Computed values

At the PBEsol on r²SCAN geometries level, V dissolved in trigonal W2C (space group P-31m) (rich limits set by the pure elements or spontaneous vacancies, ignoring other compounds) (remark: the same calculation in r2SCAN missed its lab check) shows an equilibrium Ea for W-vacancy-assisted diffusion from the ground-state site, W-rich of 4.50 eV and an activation energy for W-vacancy-mediated diffusion at equilibrium under C-rich conditions, referenced to the most stable site of 4.39 eV.